Calculated properties

interstitial Zr inside the layer in free-standing monolayer ZrNCl (β) | rev-vdW-DF2 (remark: the same atoms are lower as another defect; not checked against measurements) | binding energy of the free neutral atom to the sheet (positive if bound) 3.03 eV
Ga-Zn-O in the amorphous phase (Ga:Zn at. ratio 5:1), O atom (bonded to 2 Ga and 2 Zn; to 2 Ga and 1 Zn without the defect; 2.83 Å from the defect) at an O vacancy holding one H (charge -1; as H on metal; the missing O was bonded to 3 Ga; nearest metals Ga at 1.8 Å, Ga at 1.8 Å, Ga at 2.5 Å, Ga at 3.4 Å and Ga at 3.7 Å) | LAK on r2SCAN geometries (remark: such values missed their lab check; a learned potential made the glass; metals trap two of the electrons; the sign means little, as η is near 1) | nuclear quadrupole coupling constant C_Q of ¹⁷O 2.75 MHz
amorphous In-Zn oxide (In:Zn = 5:1), defect-free, quenched sample 3 | LAK ΔSCF on r2SCAN geometries (remark: such values missed their lab check; a learned potential made the glass) | shift in mean XPS binding energy difference (O 1s − In 3d), referenced to crystalline In2O3 -0.15 eV | shift in mean XPS binding energy difference (O 1s − Zn 2p), referenced to crystalline ZnO -0.56 eV
reaction Ru(C6H6)(chd)* → Ru(cyclo[CH2CHCHCHCHCH])(C6H6)* + H* on Al-terminated RuAl(100) precovered with 16.1 H per nm², 1.61 nm² cell, chd: 1,3-cyclohexadiene | harmonic transition-state theory on RPBE//rev-vdW-DF2 (remark: DFT didn't follow the whole path; may be too fast, as any rise to the separated fragments isn't counted) | log10 k_f(200 °C) in s⁻¹ -8.2 | log10 k_f(300 °C) in s⁻¹ -4.5 | log10 k_f(400 °C) in s⁻¹ -1.9
O-doped GaSb (F-43m, 2.7×10²⁰ cm⁻³, 1.56% of Sb sites substituted), periodic charge-neutral dopants, lattice of the undoped crystal from vdW-corrected r2SCAN (rVV10), site point group 3m, no spin-orbit coupling | DFT-r2SCAN (remark: not checked against measurements; another form is close in energy, and other methods may prefer it; the conduction band edge is ill-defined) | conduction band edge shift ΔE_c on doping (lowest split level) -0.786 eV | Bloch spectral weight of the lowest-lying level of the split CB edge 22 % | dopant-induced shift of the second-lowest CBM sublevel 0.080 eV | unfolded spectral weight of the second-lowest component of the split conduction band minimum 63 % | doping-induced conduction band edge shift ΔE_c for the third split level from the bottom 0.383 eV | SW of the third-lowest conduction-band-edge sublevel 9 %
pristine W(110) slab, band of the in-plane vibration of H bonded to three W (mixed with the up-and-down vibration of H bonded to three W; the higher in wavenumber of 2 such; one mode per cell) at the reacting site after the step EtSH → SEt* + H* (EtSH dissociates at a bond to H), computational cell 1.1 nm² in area | rev-vdW-DF2 (remark: such values missed their lab check in r2SCAN+rVV10; the product may have lower forms) | vibrational frequency in the harmonic approximation 877 cm⁻¹
P_W in a-W64B20N16, site-averaged | RPBE on r2SCAN geometries (remark: not checked against measurements; a learned potential made the glass; some hops don't start from their lowest state; sites were chosen for an easy hop of the host's atom) | energy barrier for hopping into an adjacent W vacancy 0.36 eV
CoCl2 (10-14) with one CoCl2 unit added, reaction Co* + 2 Cl* + en(g) → CoCl2(en)(g) (en = ethylenediamine) at the added Co atom (originally bonded to 4 Cl), periodic surface cell, 1.49 nm² in area | rev-vdW-DF2//r2SCAN+rVV10 (remark: not checked against measurements; its electronic state is in doubt) | overall reaction energy per atom removed -0.67 eV
4H-SiC [P63mc], Mg on Si's site next to P on C's site, in its lowest form at each charge | DD-r2SCAN (remark: not checked against measurements) | relaxation volume in charge state -1 with the Fermi level at the valence band maximum 18.1 Å^3 | relaxation volume (charge state -1, electron reservoir at the CBM) 17.6 Å^3 | change in formation energy per unit tensile biaxial strain in the (001) plane for charge state -1 with the Fermi level at the valence band maximum -538 meV/% | rate of change of formation energy with axial tensile strain, stress applied along [100] only, charge -1, electron chemical potential at the valence band maximum -215 meV/%
bare AlN(10-10) surface, ordered monolayer of the thiol C6HF5S (R-SH → RS* + H*, R = pentafluorophenyl, H* on a surface anion), coverage 3.24 molecules nm⁻², 2 per surface cell | r2SCAN+rVV10 on rev-vdW-DF2 geometries (remark: not checked against measurements) | ΔE_rxn per molecule (vs uncoated surface + gas, negative if favourable) -3.88 eV
clean (10-10) surface of wurtzite ZnO, surface Zn atom (bonded to 3 O, and to I of the adsorbate; level with the adsorbate-free surface's top heavy atom) beside reacted SiH2I2 (split into H2ISi (on O and Zn) and I (on Zn)), at a coverage of 0.75/nm² | r2SCAN on r2SCAN+rVV10 geometries (remark: other products may be lower) | initial-state Bader charge of Zn (no core hole) 1.21 e | net Bader charge of the core-ionized zinc atom, core-hole charge included 1.73 e
hydroxylated (0001) slab of hexagonal La2O3 (OH coverage: 10.0 nm⁻²), surface O atom (bonded to 3 La, and to Al of the adsorbate; 0.3 Å below the adsorbate-free surface's top heavy atom; one of 2 alike) beside the adsorbed product of the step O-H* + O-AlEt2* → (O)2AlEt* + C2H6 (earlier: AlEt3 monomer binds at O-H and loses Et as C2H6), at a coverage of 0.83/nm² | r2SCAN ΔSCF on r2SCAN+rVV10 geometries (remark: its lab check passed, but had no case like this; one of several forms of this termination; the surface is metastable, as it has a lower form; the substrate's O line converged slowly; the product may have lower forms) | O 1s initial-state shift vs. the substrate line -0.10 eV
thermal Rh ALD on Rh(211) using a CpRh(CO)2/O3/H2 pulse sequence, doses: 10 Pa for 2 s then 100 Pa for 10 s then 100 Pa for 10 s, with 5 s purges | a mean-field microkinetic model on optB88-vdW//rev-vdW-DF2 (worse than guessing on published processes) (remark: this model missed its lab check; every site acts as a step edge in the model; the precursor already loosens a ligand as it lands; the model has no sink for the precursor's carbon, so any that stays limits growth; saturation is unsure, as dense layers rebuild the surface; no growth of Rh; that may be false, as this functional puts deposition too far uphill) | net per-cycle Rh growth at 100 °C 0.00 atoms/nm²
the gas-phase ligand exchange SiH2(OCH3)2 + BH3 → SiH3OCH3 + BH2OCH3 | transition-state theory with Eckart tunneling on r2SCAN-D4//ωB97X-D3(BJ) (remark: not checked against measurements; overstated, as the saddle lies below the reactants) | decadic logarithm of the reaction rate constant in cm³ per molecule per second at 100 °C in the high-pressure limit -11.3 | decadic logarithm of the reaction rate constant in cm³ per molecule per second at 200 °C in the high-pressure limit -11.8 | decadic logarithm of the reaction rate constant in cm³ per molecule per second at 300 °C in the high-pressure limit -12.2 | decadic logarithm of the reaction rate constant in cm³ per molecule per second at 400 °C in the high-pressure limit -12.4
intermediate in the gas-phase ligand metathesis MoCl4 + Al(C2H5)3 → Mo(C2H5)Cl3 + Al(C2H5)2Cl, triplet state, old and new bonds both present | PW6B95-D3(BJ)//ωB97X-D3(BJ) (ωB97X-V for some structures) (remark: not checked against measurements) | enthalpy relative to the separated reactants at 298 K -115.3 kJ mol⁻¹
pristine tantalum (110) substrate, surface Ta atom (bonded to H and 10 Ta, and to C and N of the adsorbate; 0.1 Å above the adsorbate-free surface's top heavy atom) beside reacted SiMe2(NMe2)2 (split into C4H12NSi (on Ta), C2H5N (on Ta) and H (on Ta)), at a coverage of 0.81/nm² | PBEsol ΔSCF on r2SCAN+rVV10 geometries (remark: its lab check passed, but had no case like this; other products may be lower) | Ta 4f7/2 core-level binding energy relative to E_F (calibrated against one experimental peak) 22.15 eV | Ta 4f7/2 core-level shift with respect to the substrate line 0.58 eV
short-circuited Mo(110)/Hf0.5Zr0.5O2(001)/Mo(110) capacitor with a polar Pca2_1 film, 8 cation planes, ordered alloy film, bcc Mo strained in-plane to the film, monodomain with abrupt interfaces, P from cubic fluorite, up-polarized (bottom to top), one interstitial H between planes 5 and 6 of cations from the bottom, density one per 79 Å², neutral cell, planes numbered from the interface P points away from | r2SCAN+rVV10 (remark: not checked against measurements) | LDOS at E_F (cation plane 7) 0.010 per eV per cation | LDOS at E_F (cation plane 8) 0.17 per eV per cation
antiferrodistortive strontium titanate, Mo_Ti, net magnetization 0 μB (q = +2), 1 μB (q = +1) | DFT-HSE06 (remark: depends on the cell's size; may include a distortion of the host itself) | ε(+1/+2) − E_v 2.53 eV | E_c − ε(+1/+2) 0.83 eV
H/Ge(001)-(2×1), reaction GeH3SiH3(g) + H* → GeH3* + SiH4(g) (exchange with a surface group; the two bonds swap partners) at a surface Sn atom next to Ge, slab model with a 2.56 nm² lateral cell | r2SCAN+rVV10 (remark: the path's product lies well above the lowest) | length of the newly formed Ge-Sn bond in the product 2.85 Å
amorphous In-Ga-Zn oxide (In:Ga:Zn = 5:1:6), In atom (bonded to 6 O at 2.13 to 2.24 Å), defect-free, quenched sample 6 | DFT-r2SCAN (remark: such values missed their lab check, which had only other elements; a learned potential made the glass) | nuclear quadrupole interaction constant C_Q(¹¹⁵In) 137 MHz | η_Q 0.14
Ru [P63/mmc], cleavage through a sheet of Mo on Ru sites in the (0001) plane, 3.95 Mo per nm² or 1 per 4 primitive cells of the plane, neutral cell, cut between atomic planes 2.13 Å apart, with Mo in the crystal before cleaving | DFT-r2SCAN | Mo Bader charge 0.84 e | shortest Mo-Ru interatomic distance 2.664 Å | out-of-plane expansion at the sheet -0.01 Å
low-cristobalite SiO2 (101) facet terminated by single silanols at 4.9/nm², C atom (in C4H10AlO3; bonded to 2 H, C and Al) of the adsorbed product of the step O-AlEt2* + O3 → O-AlEt(OOOEt)* (earlier: AlEt3 monomer binds at O-H and loses Et as C2H6), at a coverage of 0.61/nm² | PBEsol ΔSCF on r2SCAN+rVV10 geometries (remark: its lab check passed, but had no case like this; the product may have lower forms) | E_B(C 1s) (adsorbate-free surface E_vac = 0, calibrated to one experimental line) 289.07 eV
cubic gold [Fm-3m, #225], iridium impurity atoms dissolved | PBEsol on r2SCAN geometries (remark: the same calculation in r2SCAN missed its lab check on differences between solutes) | equilibrium activation energy for diffusion by the vacancy mechanism, relative to its most stable site 2.37 eV
reaction SiH3Cl* → SiH2Cl* + H* on Si-terminated CoSi2(111) precovered with 0.7 iPr-dad per nm², 1.49 nm² cell, iPr-dad: 1,4-diisopropyl-1,4-diazabutadiene | r2SCAN+rVV10//rev-vdW-DF2 (remark: the same calculation in rev-vdW-DF2 missed its lab check on clean surfaces' barriers; the saddle is mainly another motion than the bond's breaking; DFT didn't follow the whole path) | activation energy from the adsorbed reactant 0.23 eV | activation energy of the reverse reaction from the separately adsorbed products 1.65 eV | transition-state energy referenced to the vapor-phase reactant -0.16 eV